PET-OMat-S (machine-learned potential) gives monoclinic Bi1 Co1 Ta3 (space group P2$_1$/m) a polycrystalline shear modulus in the Voigt-Reuss-Hill approximation of 47.29 GPa, an E$_{VRH}$ of 127.1 GPa, a Poisson's ratio (Voigt–Reuss–Hill average) of 0.343, a speed of sound (longitudinal, polycrystalline) of 3.721 km s⁻¹, a v$_t$ (polycrystal) of 1.818 km s⁻¹ and a Debye temperature (elastic) of 228.6 K.
r²SCAN predicts that Ge7Si (space group P-43m) has a polycrystalline shear modulus in the Voigt-Reuss-Hill approximation of 57.89 GPa, an E$_{VRH}$ of 138.3 GPa, an elastic constant C$_{11}$ of 133.5 GPa, an elastic constant C$_{12}$ of 46.63 GPa and an elastic constant C$_{44}$ of 70.18 GPa.
r²SCAN gives tetragonal ordered Sn$_{0.5}$Ge$_{0.5}$Te$_2$ (space group P-42c) (remark: doubtful: it relaxed to a cell whose proportions differ from the given one's by over 8%) a polycrystalline shear modulus in the Voigt-Reuss-Hill approximation of 7.33 GPa, an E$_{VRH}$ of 19.21 GPa, an elastic constant C$_{11}$ of 28.24 GPa, an elastic constant C$_{12}$ of 4.31 GPa and an elastic constant C$_{13}$ of 18.55 GPa.
GFN1-xTB (tight binding) gives cubic Pt7 Ta1 (space group Fm-3m) a polycrystalline shear modulus in the Voigt-Reuss-Hill approximation of 30.43 GPa, an E$_{VRH}$ of 86.94 GPa, an elastic constant C$_{11}$ of 237.1 GPa, an elastic constant C$_{12}$ of 186.2 GPa, an elastic constant C$_{44}$ of 34.32 GPa and a Poisson's ratio (Voigt–Reuss–Hill average) of 0.429.
PET-OMat-S (machine-learned potential) predicts that monoclinic Al1 Ga1 N5 Sc1 Y2 (space group Cm) has a polycrystalline shear modulus in the Voigt-Reuss-Hill approximation of 42.54 GPa, an E$_{VRH}$ of 114.4 GPa, a Poisson's ratio (Voigt–Reuss–Hill average) of 0.345, a speed of sound (longitudinal, polycrystalline) of 6.289 km s⁻¹, a v$_t$ (polycrystal) of 3.061 km s⁻¹ and a Debye temperature (elastic) of 422.4 K.
PET-OMat-S (machine-learned potential) gives rhombohedral Fe12 Si5 (space group R32) a polycrystalline shear modulus in the Voigt-Reuss-Hill approximation of 58.30 GPa, an E$_{VRH}$ of 155.9 GPa, an elastic constant C$_{11}$ of 258.1 GPa, an elastic constant C$_{12}$ of 122.5 GPa, an elastic constant C$_{13}$ of 113.8 GPa and an elastic constant C$_{33}$ of 226.5 GPa.
MACE-MPA-0 (machine-learned potential) gives RbKMgSnTe4 (space group P422) a polycrystalline shear modulus in the Voigt-Reuss-Hill approximation of 7.60 GPa, an E$_{VRH}$ of 19.24 GPa, a maximum zone-centre vibrational frequency of the computational cell of 230.3 1/cm, an energy relative to the ordered I222 structure of 0.402 meV per atom, a Poisson's ratio (Voigt–Reuss–Hill average) of 0.266 and a speed of sound (longitudinal, polycrystalline) of 2.373 km s⁻¹.
PET-OMat-S (machine-learned potential) predicts that tetragonal Au1 P1 Sr1 (space group I-4m2) has a polycrystalline shear modulus in the Voigt-Reuss-Hill approximation of 28.81 GPa, an E$_{VRH}$ of 74.82 GPa, an elastic constant C$_{11}$ of 105.9 GPa, an elastic constant C$_{12}$ of 38.48 GPa, an elastic constant C$_{13}$ of 40.14 GPa and an elastic constant C$_{33}$ of 108.1 GPa.
PET-OMat-S (machine-learned potential) predicts that hexagonal Ge1 Ir1 Ti1 (space group P-6m2) has a polycrystalline shear modulus in the Voigt-Reuss-Hill approximation of 66.14 GPa, an E$_{VRH}$ of 177.1 GPa, an elastic constant C$_{11}$ of 335.8 GPa, an elastic constant C$_{12}$ of 212.6 GPa, an elastic constant C$_{13}$ of 76.94 GPa and an elastic constant C$_{33}$ of 283.9 GPa.
PET-OMat-S (machine-learned potential) predicts that CdMgSeTe (space group Pmn21) has a polycrystalline shear modulus in the Voigt-Reuss-Hill approximation of 14.60 GPa, an E$_{VRH}$ of 38.92 GPa, a Poisson's ratio (Voigt–Reuss–Hill average) of 0.333, a speed of sound (longitudinal, polycrystalline) of 3.584 km s⁻¹, a v$_t$ (polycrystal) of 1.795 km s⁻¹ and a Debye temperature (elastic) of 189.9 K.
SevenNet-0+D3(BJ) (machine-learned potential) predicts that Si3CS8 (space group C2) has a polycrystalline shear modulus in the Voigt-Reuss-Hill approximation of 8.89 GPa, an E$_{VRH}$ of 23.31 GPa, a Poisson's ratio (Voigt–Reuss–Hill average) of 0.310, a speed of sound (longitudinal, polycrystalline) of 3.966 km s⁻¹, a v$_t$ (polycrystal) of 2.079 km s⁻¹ and a Debye temperature (elastic) of 240.9 K.
MACE-MPA-0 (machine-learned potential) predicts that tetragonal Al2 Co3 Ta1 (space group P4/mmm) has a polycrystalline shear modulus in the Voigt-Reuss-Hill approximation of 88.39 GPa, an E$_{VRH}$ of 230.6 GPa, an elastic constant C$_{11}$ of 297.7 GPa, an elastic constant C$_{12}$ of 128.1 GPa, an elastic constant C$_{13}$ of 154.2 GPa and an elastic constant C$_{33}$ of 298.8 GPa.
SevenNet-0 (machine-learned potential) gives monoclinic ordered SrZr$_{0.5}$Hf$_{0.5}$O$_3$ (space group P2$_1$/c) a polycrystalline shear modulus in the Voigt-Reuss-Hill approximation of 83.48 GPa, an E$_{VRH}$ of 212.1 GPa, a Poisson's ratio (Voigt–Reuss–Hill average) of 0.270, a speed of sound (longitudinal, polycrystalline) of 6.451 km s⁻¹, a v$_t$ (polycrystal) of 3.621 km s⁻¹ and a Debye temperature (elastic) of 496.5 K.
MACE-MPA-0 (machine-learned potential) predicts that monoclinic Ba2 O8 Ru3 (space group C2/m) has a polycrystalline shear modulus in the Voigt-Reuss-Hill approximation of 26.01 GPa, an E$_{VRH}$ of 71.88 GPa, a Poisson's ratio (Voigt–Reuss–Hill average) of 0.382, a speed of sound (longitudinal, polycrystalline) of 4.827 km s⁻¹, a v$_t$ (polycrystal) of 2.110 km s⁻¹ and a Debye temperature (elastic) of 284.9 K.
MACE-MPA-0+D3(BJ) (machine-learned potential) predicts that monoclinic S3 Se3 Sn2 Zr1 (space group Cm) has a polycrystalline shear modulus in the Voigt-Reuss-Hill approximation of 19.97 GPa, an E$_{VRH}$ of 50.00 GPa and a Poisson's ratio (Voigt–Reuss–Hill average) of 0.252.
PET-OMat-S (machine-learned potential) predicts that monoclinic Co4 Ir3 Ru1 (space group Cm) has a polycrystalline shear modulus in the Voigt-Reuss-Hill approximation of 141.4 GPa, an E$_{VRH}$ of 343.9 GPa, a Poisson's ratio (Voigt–Reuss–Hill average) of 0.216, a speed of sound (longitudinal, polycrystalline) of 5.083 km s⁻¹, a v$_t$ (polycrystal) of 3.059 km s⁻¹ and a Debye temperature (elastic) of 433.4 K.
MACE-MPA-0 (machine-learned potential) predicts that tetragonal Co1 Fe1 Hf2 (space group P4/mmm) has a polycrystalline shear modulus in the Voigt-Reuss-Hill approximation of 69.78 GPa, an E$_{VRH}$ of 179.9 GPa, an elastic constant C$_{11}$ of 247.0 GPa, an elastic constant C$_{12}$ of 96.74 GPa, an elastic constant C$_{13}$ of 90.02 GPa and an elastic constant C$_{33}$ of 232.3 GPa.
PET-OMat-S (machine-learned potential) predicts that rhombohedral Mg7 S5 Se1 Te1 (space group R3m) has a polycrystalline shear modulus in the Voigt-Reuss-Hill approximation of 16.30 GPa, an E$_{VRH}$ of 43.96 GPa, an elastic constant C$_{11}$ of 72.26 GPa, an elastic constant C$_{12}$ of 38.87 GPa, an elastic constant C$_{13}$ of 35.53 GPa and an elastic constant C$_{33}$ of 71.93 GPa.
GGA-PBEsol predicts that monoclinic ordered Li$_{0.5}$Na$_{0.5}$BiS$_2$ (space group P2/m) has a polycrystalline shear modulus in the Voigt-Reuss-Hill approximation of 26.73 GPa, an E$_{VRH}$ of 66.91 GPa, a Poisson's ratio (Voigt–Reuss–Hill average) of 0.251, a speed of sound (longitudinal, polycrystalline) of 3.866 km s⁻¹ and a v$_t$ (polycrystal) of 2.228 km s⁻¹.
GGA-PBEsol gives orthorhombic Ca1 Hf1 N2 (space group Pmmn) (remark: doubtful: two programs disagree under PBEsol) a polycrystalline shear modulus in the Voigt-Reuss-Hill approximation of 29.53 GPa, an E$_{VRH}$ of 82.26 GPa, a Poisson's ratio (Voigt–Reuss–Hill average) of 0.393, a speed of sound (longitudinal, polycrystalline) of 5.025 km s⁻¹, a v$_t$ (polycrystal) of 2.110 km s⁻¹ and a Debye temperature (elastic) of 285.3 K.
rVV10 gives tetragonal Ag1 Cu1 O4 Te1 (space group I-4) a polycrystalline shear modulus in the Voigt-Reuss-Hill approximation of 8.50 GPa, an E$_{VRH}$ of 24.02 GPa, an elastic constant C$_{11}$ of 110.6 GPa, an elastic constant C$_{12}$ of 67.78 GPa, an elastic constant C$_{13}$ of 35.51 GPa and an elastic constant C$_{33}$ of 33.88 GPa.
PET-OMat-S (machine-learned potential) predicts that hexagonal Bi1 Ir1 Sb1 Zr6 (space group P-62c) has a polycrystalline shear modulus in the Voigt-Reuss-Hill approximation of 47.39 GPa, an E$_{VRH}$ of 124.1 GPa, a maximum zone-centre vibrational frequency of the computational cell of 215.0 1/cm, an energy relative to the ordered P-6 structure of 4.757 meV per atom, a Poisson's ratio (Voigt–Reuss–Hill average) of 0.309 and a speed of sound (longitudinal, polycrystalline) of 4.415 km s⁻¹.
SevenNet-l3i5 (machine-learned potential) gives monoclinic Co2 Cu1 Ir2 Ru2 (space group Pm) a polycrystalline shear modulus in the Voigt-Reuss-Hill approximation of 67.34 GPa, an E$_{VRH}$ of 184.0 GPa, a Poisson's ratio (Voigt–Reuss–Hill average) of 0.366, a speed of sound (longitudinal, polycrystalline) of 4.799 km s⁻¹, a v$_t$ (polycrystal) of 2.203 km s⁻¹ and a Debye temperature (elastic) of 313.3 K.
PET-MAD-S 1.6 (machine-learned potential) predicts that orthorhombic Pb2 S1 Se2 Zn1 (space group Cmc2$_1$) has a polycrystalline shear modulus in the Voigt-Reuss-Hill approximation of 8.92 GPa, an E$_{VRH}$ of 23.11 GPa, a Poisson's ratio (Voigt–Reuss–Hill average) of 0.295, a speed of sound (longitudinal, polycrystalline) of 2.168 km s⁻¹, a v$_t$ (polycrystal) of 1.169 km s⁻¹ and a Debye temperature (elastic) of 127.3 K.
SevenNet-0 (machine-learned potential) predicts that orthorhombic Fe3 Ni2 Pd1 Pt2 (space group Pmmm) (remark: doubtful: it relaxed to a cell whose proportions differ from the given one's by over 8%) has a polycrystalline shear modulus in the Voigt-Reuss-Hill approximation of 41.06 GPa, an E$_{VRH}$ of 110.1 GPa, a Poisson's ratio (Voigt–Reuss–Hill average) of 0.341, a speed of sound (longitudinal, polycrystalline) of 3.609 km s⁻¹, a v$_t$ (polycrystal) of 1.774 km s⁻¹ and a Debye temperature (elastic) of 256.0 K.
SevenNet-0 (machine-learned potential) gives tetragonal Al3 Co1 Cu2 (space group P4/mmm) (remark: doubtful: it relaxed to a cell whose proportions differ from the given one's by over 8%) a polycrystalline shear modulus in the Voigt-Reuss-Hill approximation of 24.36 GPa, an E$_{VRH}$ of 68.47 GPa, an elastic constant C$_{11}$ of 160.3 GPa, an elastic constant C$_{12}$ of 114.2 GPa, an elastic constant C$_{13}$ of 113.7 GPa and an elastic constant C$_{33}$ of 116.3 GPa.
MACE-MPA-0 (machine-learned potential) predicts that rhombohedral Zn7 Zr6 (space group R-3m) has a polycrystalline shear modulus in the Voigt-Reuss-Hill approximation of 41.51 GPa, an E$_{VRH}$ of 108.2 GPa, an elastic constant C$_{11}$ of 153.6 GPa, an elastic constant C$_{12}$ of 67.24 GPa, an elastic constant C$_{13}$ of 65.66 GPa and an elastic constant C$_{33}$ of 124.4 GPa.
Stillinger-Weber (force field) predicts that tetragonal ordered HgS$_{0.25}$Se$_{0.5}$Te$_{0.25}$ (space group I-42m) has a polycrystalline shear modulus in the Voigt-Reuss-Hill approximation of 18.43 GPa, an E$_{VRH}$ of 49.50 GPa, a maximum zone-centre vibrational frequency of the computational cell of 332.1 1/cm, an energy relative to the ordered P-4m2 structure of -0.494 meV per atom, a Poisson's ratio (Voigt–Reuss–Hill average) of 0.343 and a speed of sound (longitudinal, polycrystalline) of 3.082 km s⁻¹.
MACE-MPA-0 (machine-learned potential) gives tetragonal Al4 Fe3 Mn1 (space group P4/mmm) a polycrystalline shear modulus in the Voigt-Reuss-Hill approximation of 84.68 GPa, an E$_{VRH}$ of 210.2 GPa, an elastic constant C$_{11}$ of 197.8 GPa, an elastic constant C$_{12}$ of 104.3 GPa, an elastic constant C$_{13}$ of 109.5 GPa and an elastic constant C$_{33}$ of 177.4 GPa.
GGA-PBEsol gives tetragonal ordered Cd$_{0.25}$Zn$_{0.75}$S (space group I-42m) a polycrystalline shear modulus in the Voigt-Reuss-Hill approximation of 28.84 GPa, an E$_{VRH}$ of 76.55 GPa, an elastic constant C$_{11}$ of 97.40 GPa, an elastic constant C$_{12}$ of 62.44 GPa and an elastic constant C$_{13}$ of 62.36 GPa.
GGA-PBEsol predicts that tetragonal Cs1 O4 Os1 Rb1 (space group I-4) has a polycrystalline shear modulus in the Voigt-Reuss-Hill approximation of 3.31 GPa, an E$_{VRH}$ of 9.27 GPa, an elastic constant C$_{11}$ of 26.59 GPa, an elastic constant C$_{12}$ of 12.36 GPa and an elastic constant C$_{13}$ of 11.14 GPa.
MACE-MPA-0 (machine-learned potential) gives orthorhombic Ru1 Sc1 W1 (space group Imma) a polycrystalline shear modulus in the Voigt-Reuss-Hill approximation of 63.12 GPa, an E$_{VRH}$ of 170.7 GPa, a Poisson's ratio (Voigt–Reuss–Hill average) of 0.352, a speed of sound (longitudinal, polycrystalline) of 5.162 km s⁻¹, a v$_t$ (polycrystal) of 2.465 km s⁻¹ and a Debye temperature (elastic) of 317.4 K.